First-principles data

According to r²SCAN ΔSCF, a Ga atom (neighbours O at 1.83, 1.83, 1.87 and 1.88 Å; nearest metal Ga at 2.96 Å; 2.4 Å from the defect) at interstitial H (charge +1; as a hydroxyl; nearest metals Ga at 2.4 Å, Zn at 2.5 Å, Zn at 2.7 Å, Zn at 2.8 Å and Ga at 3.0 Å) in amorphous InGaZnO4 (remark: not checked against measurements; a learned potential made the glass; without the cell's charged background, about 0.2 eV higher per unit of positive charge) has a Ga 2p chemical shift in binding energy, referenced to the average of all Ga sites in the defect-free film of 0.50 eV.